Calculated properties

Calculations on a Hf atom (bonded to 5 O at 2.06 to 2.45 Å and 1 C at 2.20 Å; 2.3 Å into the monoclinic HfO2(001) from the electrode's outer plane) in a stack of TaC(001)/monoclinic HfO2(001)/TaC(001) with LAK ΔSCF on r2SCAN geometries (remark: atoms' shifts narrowly missed their lab check; one small model of the interface; a final state screened by an electron from the metal, up to 1 eV under the poorly screened one; the oxide's binding energies are probably too high) yield a difference of the Hf 4f binding energy from that of gaseous HfF4 (the solid's counted from the Fermi level, and the gas's from the vacuum level) of -8.72 eV.
Calculations on an O atom (bonded to 3 Ga at 1.85 to 1.95 Å) in amorphous ternary oxide containing indium and gallium in a mole ratio of 1 to 5 (defect-free, quenched sample 2) with r2SCAN meta-GGA (remark: such values missed their lab check; a learned potential made the glass) yield a quadrupole coupling C_Q of ¹⁷O of 5.68 MHz and a field-gradient asymmetry η of 0.28.
Calculations on one CH4 molecule in methylated silica glass (SiCOH) with three Si atoms for every two methyl groups (simulation cell Si27C18O45H54) (at one cell's lowest site, centred 3.05 Å from the nearest atom of the undisturbed glass, closest contact H to H 2.53 Å) with PBE0-D3(BJ) on r2SCAN+rVV10 geometries (remark: not checked against measurements; the glass is a bond-switching model) yield a solution energy (from the free gas, negative if bound) of -0.27 eV.
Calculations on a Ga atom (bonded to 4 O; 3.98 Å from the defect) at an O vacancy holding one H (charge -1; as H on metal; the missing O was bonded to 1 In and 2 Ga; nearest metals Ga at 1.5 Å, Ga at 1.7 Å, In at 2.7 Å, Zn at 3.1 Å and In at 3.5 Å) in amorphous In-Ga-Zn oxide (In:Ga:Zn = 1:3:2) with r2SCAN meta-GGA (remark: not checked against measurements; a learned potential made the glass; metals trap two of the electrons, and in HSE06 such forms are almost never as stable as charge +1; without the cell's charged background, about 0.2 eV higher per unit of positive charge; with the core hole its sign may differ) yield an initial-state Ga 1s binding-energy shift (relative to its element's mean in the defect-free film) of 0.14 eV and an initial-state Ga 1s binding-energy shift (relative to the same atom without the defect) of -0.19 eV.
With optB88-vdW//r2SCAN+rVV10, we obtain for the reaction [C5H7O2]* + Mo(cht)(CO)3 → [C5H7O2]Mo(cht)(CO)2* + CO (Mo(cht)(CO)3 = tricarbonyl(cycloheptatriene)molybdenum) at a full inhibitor layer of acetylacetone (enol) (bound by Hacac + NH2* → C5H7O2* + NH3; 3.4 per nm²), less one molecule per cell, on amorphous Si3N4 with 4.3 NH2 and 4.3 NH per 100 Å² of surface (1.16 nm² cell) (remark: not checked against measurements; its edge-sharing tetrahedra may be unusually reactive; one patch of a glass that a learned potential made; the slab has a lower form) a reaction energy (from the separated reactants to the adsorbed products) of 0.12 eV and a reaction energy (from the separated reactants to the separated products) of 0.33 eV.
With transition-state theory on HSE06-D3(BJ)//r2SCAN+rVV10, we obtain for the reaction PH2* → PH* + H* (decomposition of an adsorbed fragment; the group's H moves to a surface Si atom that is two bonds from its site, and its P atom bonds to a surface Si atom that is two bonds from its site) at the two atoms of one dimer (Si-PH2 and Si-H) on otherwise clean silicon(001)-2×1, strained by −3.0% in-plane (2.22 nm² cell) (remark: r2SCAN+rVV10 missed its lab check on barriers; a bare dimer is flat rather than buckled in some state) a log10 of the rate constant of crossing the barrier in s⁻¹ (400 °C) of 5.6, a log10 of the rate constant of crossing the barrier in s⁻¹ (600 °C) of 7.2, a log10 of the rate constant of crossing the barrier in s⁻¹ (800 °C) of 8.3 and a log10 of the rate constant of crossing the barrier in s⁻¹ (1000 °C) of 9.0.
With r2SCAN meta-GGA, we obtain for Cu (Fm-3m) (in biaxial tension in (110), equal strains in the plane, free along its normal) (remark: past the first instability in r2SCAN) a strain normal to the plane (at 8% biaxial strain) of -4.3 %, a strain normal to the plane (at 10% biaxial strain) of -4.9 %, a strain normal to the plane (at 12% biaxial strain) of -5.4 %, a strain normal to the plane (at 14% biaxial strain) of -5.9 %, a strain normal to the plane (at 16% biaxial strain) of -6.2 % and a strain normal to the plane (at 18% biaxial strain) of -6.5 %.
Calculations on Ni11 Zr9 (I4/m) (r2SCAN structure) with r2SCAN + Boltzmann transport with a constant mean free path (remark: this method missed its lab check; the bands' parts of the mean Hall coefficient nearly cancel, so unequal scattering could change even its sign) yield an apparent carrier density from the size of the mean Hall coefficient at 295 K of 1.25 ×10²² cm⁻³ and a Hall mobility at 295 K per nm of mean free path of 1.96 cm²/(V s).
With DFT (PBEsol), we obtain for Co at the (11-23)[1-100] symmetric tilt grain boundary in hcp Ru (one solute atom per 0.83 nm²) (remark: the same calculation in r2SCAN missed its lab check) a segregation energy from a substitutional site in bulk Ru (negative if bound) (most stable site) of -0.24 eV.
Calculations on Ti on Si's site in HfSiO4 (I41/amd) (in the growth that favours it most, with chemical potentials relative to the elements of -7.8 eV for Ti and -7.1 eV for Si) with r2SCAN with HSE06 band edges (remark: not checked against measurements) yield a formation energy with Fermi level at valence band top (charge 0) of 0.94 eV, a formation energy with Fermi level at valence band top (charge -1) of 6.66 eV, a formation energy with Fermi level at valence band top (charge -2) of 13.50 eV and a formation energy with Fermi level in mid gap of 0.94 eV.
With r2SCAN meta-GGA, we obtain for an In atom (bonded to 6 O; 3.14 Å from the defect) at interstitial H (charge -1; as a hydroxyl; nearest metals In at 2.4 Å, In at 2.5 Å, Ga at 2.9 Å, Ga at 2.9 Å and In at 3.1 Å) in amorphous In-Ga-Zn-O (In:Ga:Zn = 4:2:3) (remark: not checked against measurements; a learned potential made the glass; it may ionize in a larger cell; metals trap two of the electrons, and in HSE06 such forms are almost never as stable as charge +1; includes a lasting rearrangement of the glass; without the cell's charged background, about 0.2 eV higher per unit of positive charge; with the core hole its sign may differ) an initial-state In 1s binding-energy shift (relative to its element's mean in the defect-free film) of -0.54 eV and an initial-state In 1s binding-energy shift (relative to the same atom without the defect) of 0.24 eV.
With r2SCAN-D4/SMD//B3LYP-D4, we obtain for the aqueous cleavage of the In-O bond of In(OH)2(H2O)-OIn(OH)2(H2O) (a cluster model of In2O3) by oxalic acid (3 further explicit waters, etchant at 1 mol/L, a path on which the metal first binds the new group) (remark: this method missed its lab check; no saddle was found, so a constrained structure stands in for it; includes the metal's uptake of water; the metal may hold too few waters; forms with a further bridge, which can be much lower, were left out) a Gibbs energy of the third transition state relative to the separated reactants (In-O breaks, 25 °C) of -96.1 kJ/mol.